crystal & symmetry & method & remark & ω$_{max}$(Γ) [1/cm] \\
\hline
SrZn$_{2}$WN$_{4}$ & I-42m & r2SCAN meta-GGA & without LO-TO splitting & 895 \\